First-principles data

r2SCAN run on MnN (P63/mmc) finished: net magnetic moment = 0.00 μB/atom